Simulation summary

Compound & Space group & System & measured & Theory & Remark & Result \\
\hline
tetragonal Al$_2$Au$_5$Ca$_2$ & P4/mmm & - & - & SG4 & - & atomic volume 19.8 Å3/atom \\
triclinic CsGeTaS$_5$ & P-1 & biaxially strained by +1.2% in the (001) plane & unstrained CsGeTaS5 (triclinic): band gap = 1.99 eV & HSE06 & - & calculated band-gap energy 1.95 eV \\
Mn5Co6Si & Immm & - & - & BEEF-vdW & doubtful: it includes the strain energy of another functional's geometry & enthalpy of formation -0.18 eV per atom \\
orthorhombic GaIn$_3$As$_2$Sb$_2$ & Amm2 & biaxially strained by +2% in the (010) plane & - & r²SCAN & - & energy difference ΔE with respect to the unstrained lattice 7.236 meV per atom; mean in-plane normal stress in the tension-positive convention 1.899 GPa \\
trigonal Al$_2$ZnPt$_2$ & P-3m1 & pressure: 8 GPa & - & r²SCAN & - & C$_{33}$ 308.5 GPa; C$_{44}$ 78.31 GPa; isotropic Poisson ratio (VRH) 0.348; polycrystalline longitudinal sound velocity 5.086 km s⁻¹; v$_t$ (polycrystal) 2.459 km s⁻¹; Debye temperature derived from elastic moduli 331.8 K \\
hexagonal MnS$_2$ (manganese disulfide) & P6$_3$mc & biaxially strained by -2.4% in the (0001) plane & - & r2SCAN+rVV10 & - & magnetization M 1.00 μB per atom \\
monoclinic Mo$_3$Si$_5$Ge & C2 & - & - & HSE12 & doubtful & hole effective mass m$_h$* harmonically averaged over directions 0.478 m₀ \\
cubic SnHfPb$_2$O$_6$ & Fm-3m & - & - & rSCAN & doubtful & hole effective mass m$_h$* harmonically averaged over directions 0.835 m₀ \\
rhombohedral Sn$_4$AgAu$_2$ & R-3m & - & - & PBEsol & without LO-TO splitting & highest phonon wavenumber at q = 0 (without LO–TO splitting) 163 cm⁻¹ \\
rhombohedral AgCo$_4$Ru$_2$ & R3m & - & - & optPBE-vdW & - & magnetization M 0.82 μB per atom \\
orthorhombic Al$_4$Pt$_9$Ir$_3$ & Amm2 & - & - & PBEsol & - & enthalpy of formation -0.60 eV per atom \\
rhombohedral InMg$_2$SbO$_6$ & R3 & - & - & r²SCAN & - & atomic volume 11.2 Å3/atom \\